First-principles data

Ir7Pt in Fm-3m, neutral vacant iridium site (next to 12 Ir), 32-atom cell, Ir-rich
functional: DFT-PBEsol
energy of formation: 2.1 eV

Cu2ZnSiTe2Se2 in P1
functional: DFT-HSE06
mean Se–neighbor distance (4 nearest neighbors): 2.428 angstrom

SiSbSe3, neutral vacant antimony site in a sheet, 30-atom cell
functional: DFT-r2SCAN
remark: doubtful
E_vac − E_F: 5.8 eV

IrGaGe2(001) slab in Cmcm, 11.7 Å film
functional: DFT-r2SCAN
surface energy: 0.8 J/m2

TiV2Co9 in P4/mmm, neutral vacant cobalt site (site 1 of 4), 48-atom cell
functional: DFT-PBEsol
mean outward relaxation of the nearest neighbours around the defect: -0.014 angstrom
maximum host-atom displacement: 0.084 angstrom

MnFe2Ni in P4mm
functional: DFT-PBEsol
remark: doubtful
cell length a: 2.432 angstrom
cell parameter along the c axis: 7.021 angstrom
crystallographic density D_x: 9.014 g cm⁻³
⟨d_NN⟩: 2.420 angstrom
minimum distance between any two atoms: 2.408 angstrom

titanium(10-11) slab in P6/mmm, 15.9 Å film
functional: DFT-HSE06
N(E) within ~0.2 eV of E_F: 0.617 states/eV per atom

Ag8Cu(0001) slab in R-3, 20.8 Å film
functional: DFT-r2SCAN
surface energy: 0.9 J/m2

Ge5Si in P-62m, (10-10) surface, 11.9 Å film, hydrogen-capped
functional: TM
valence band maximum below the vacuum level: 4.4 eV

FePd3Cu(110) slab in Cmcm, 7.6 Å film
functional: DFT-HSE06
E_vac − E_F: 4.5 eV

Zr3Co2Cu3 in P31m, neutral C interstitial, 24-atom cell, from the pure elements
functional: DFT-PBEsol
energy of formation: 0.3 eV

Mg2PbF6(11-20) slab in P-31m, 10.6 Å film
functional: DFT-r2SCAN
electron affinity: 2.2 eV

AgCu4Al2 in I4/mmm
functional: DFT-PBEsol
C33: 171.1 GPa
C44: 97.04 GPa
Poisson's ratio (Voigt–Reuss–Hill average): 0.352

Sb2Se2Te in R-3m
functional: r2SCAN-L
calculated largest spacing between adjacent energy levels near the Fermi level: 0.584 eV
calculated highest occupied to lowest unoccupied eigenvalue gap: 0.584 eV

lanthanum yttrium oxide in P6/mmm
functional: DFT-r2SCAN
V/N: 21 Å3/atom

BeZn2STe2 in P63mc
functional: MACE-MPA-0 (machine-learned potential)
compression modulus: 49 GPa